We ran PET-OMAD-S (machine-learned potential) on monoclinic Co$_2$PtCuO$_4$ (space group P2/m) and found that its energy of mixing from PtCoO2 and CuCoO2 in the R-3m structure is 9.531 meV/atom.